Computed values

Calculations on Ti$_{12}$In$_{2}$TlSn [#187] (+1.5% [0001] uniaxial strain) with r2SCAN+SOC yield an electronic density of states near the Fermi level (within about 0.4 eV) of 1.055 states/eV per atom.

Calculations on α-Hg2MoO4 [C2/c] with LDA yield an effective mass of electrons of 0.56 mₑ.